{"compound": "Si2H6* → SiH3SiH2* + H* on Ru(10-15) already carrying 5.9 × 10¹⁴ Si adatoms/cm²", "system": "1.35 nm² cell", "method": "harmonic transition-state theory on r2SCAN+rVV10//rev-vdW-DF2", "remark": "the same calculation in rev-vdW-DF2 missed its lab check on clean surfaces' barriers; an adsorbate has partly split", "log10 of the reverse rate coefficient in s⁻¹ per surface site at 300 °C, for unit coverages of the reacting species": 2.5}
{"compound": "IrH(PF3)4* → Ir(PF3)4* + H* on Ir(111) already carrying 5.0 × 10¹⁴ O adatoms/cm²", "system": "1.61 nm² cell", "method": "harmonic transition-state theory on RPBE//rev-vdW-DF2", "remark": "a pose with a barely broken bond is lower; an adsorbed state may be short-lived; the saddle is mainly another motion than the bond's breaking", "log10 of the reverse rate coefficient in s⁻¹ per surface site at 300 °C, for unit coverages of the reacting species": 13.1}
{"compound": "reaction Al(N(CH3)2)(EtCp)* → Al(N(CH3)2)* + (EtCp)* on Al-terminated NiAl(100)", "method": "harmonic transition-state theory on r2SCAN+rVV10//rev-vdW-DF2", "remark": "the same calculation in rev-vdW-DF2 missed its lab check on barriers; the barrier may be far too high, as the top wasn't joined to the reactant; no saddle, as the path falls straight to the products", "log10 of the reverse rate coefficient in s⁻¹ per surface site at 300 °C, for unit coverages of the reacting species": 1.5}